DFT results

La1 O1 P1 Zn1(101) in P4/nmm, film thickness 7.3 Å by AM05 -> E$_{vac}$ − E$_{CBM}$ 1.62 eV
SrSc4Zn5 in P4/mmm, (110) surface, 4.8 Å film by hybrid DFT (HSE06) (remark: doubtful: it includes the strain energy of another functional's geometry) -> specific surface energy 1.16 J/m^2
C1 Nb1 Ru1 Zr1 in P$\bar{6}$m2, point defect Ti$_{\mathrm{Nb}}$, 1 of 8 replaced by DFT (r2SCAN) -> density of states N(E) averaged over approximately E$_{F}$ ± 0.4 eV 0.581 states/eV per atom
Al1 Pt5(010) in Cmmm, film thickness 17.5 Å by DFT (r2SCAN) -> work function Φ 5.42 eV
Co2 Cu5(100) in C2/m, film thickness 8.2 Å by hybrid DFT (HSE06) -> magnetic moment 0.58 μ_B/atom
Br6 I1 K1 in P$\bar{1}$, point defect O$_{\mathrm{i}}^{×}$, 24-atom supercell, referenced to the pure elements by DFT (LDA) (remark: doubtful: it includes the strain energy of another functional's geometry) -> ΔE$_{f}$ -0.09 eV
ZnO in P3m1, neutral H interstitial, 30-atom cell, O-rich by r2SCAN+D3(BJ) -> ΔE$_{f}$ 1.60 eV
BaZrO3 in I4/mcm, Ga substituting for Zr, 1 in 6 by DD-RSH-CAM -> calculated energy gap between occupied and unoccupied states 0.000 eV, largest local magnetic moment (spin contribution) 0.160 Bohr magnetons
W2 Zr1 in P6$_{3}$/mmc by DFT (PBEsol) -> density of states N(E) averaged over approximately E$_{F}$ ± 0.4 eV 0.595 states/eV per atom, G$_{H}$ 84.90 GPa, Young's modulus E in the Hill approximation 226.3 GPa, elastic stiffness constant C$_{11}$ 358.7 GPa, elastic stiffness constant C$_{12}$ 161.6 GPa, elastic stiffness constant C$_{13}$ 160.4 GPa
2H-MoSe$_{2}$, vanadium-on-molybdenum substitution, 12.5% V substitution by mBEEF (remark: doubtful: the moment doesn't fit the electron count, so bands are partly filled on this k-mesh) -> calculated largest eigenvalue gap in the neighborhood of the Fermi level 0.634 eV, calculated energy gap between occupied and unoccupied states 0.000 eV; vs measured: undoped MoSe2 (2H, P63/mmc): band gap = 1.1 eV (bulk, indirect)
Pt1 Si1 Sm1 in I4$_{1}$md by HISS -> magnetic moment 1.76 μ_B/atom
Ca1 Cu2 P2(100) in P4/nmm, film thickness 4.0 Å by DFT (r2SCAN) -> specific surface energy 0.79 J/m^2